When the etch step (*O)3Si(NH2) + HCl(g) → (*O)2SiCl(NH2) + *OH (HCl breaking the Si-O back bond) on α-cristobalite SiO2(101) with 4.9 NH2 per nm² (1.63 nm² cell) is calculated with transition-state theory on HSE06-D3(BJ)//r²SCAN+rVV10 (remark: r2SCAN+rVV10 missed its lab check on barriers; a higher saddle may lie on the way; a proton is already shared or passed in the adsorbed state; the surface is metastable, as it has a lower form), the base-10 logarithm of the first-order rate constant in s⁻¹ for reaction of the adsorbed reactant at 25 °C is -19.9, the base-10 logarithm of the first-order rate constant in s⁻¹ for reaction of the adsorbed reactant at 250 °C is -6.0 and the base-10 logarithm of the first-order rate constant in s⁻¹ for reaction of the adsorbed reactant at 600 °C is 1.5.